atomic hydrogen adsorbed on the Al-terminated (110) surface of Al3Ti with 17.9 preadsorbed titanium atoms per nm², cell cross-section 1.4 nm^2 by r2SCAN+rVV10//rev-vdW-DF2 (remark: the same calculation in rev-vdW-DF2 missed its lab check on clean surfaces; the surface itself rearranges; the program warned about an electronic state) => formation energy (against H2(g)) -1.23 eV, change in adsorption energy from the clean surface (positive if weaker) -1.04 eV
HCO adsorbed on the (211) face of iridium after preadsorption of 1.6 C5H4CH3 groups per nm², cell cross-section 1.82 nm^2 by rev-vdW-DF2 (remark: this method missed its lab check on clean surfaces) => formation energy (against CH4(g), H2O(g) and H2(g)) 0.64 eV
CHCHCC(ads) on RuAl(110) with Al/Ru termination by rev-vdW-DF2 (remark: this method missed its lab check) => formation energy (against CH4(g) and H2(g)) 4.52 eV
O_i near the a-Al2O3/a-In3GaZn2O8 interface, 2.5 Å into the amorphous In3GaZn2O8 from interface 2, bonded to 1 Ga + 2 In + 1 Zn at charge +1, bonded to 3 In + 1 Zn at charge -2, Fermi level at the VBM of amorphous In3GaZn2O8, against O2 molecules by r2SCAN (remark: one site in one model; not checked against measurements) => formation energy (charge 0) 0.98 eV, formation energy (charge -2) 3.03 eV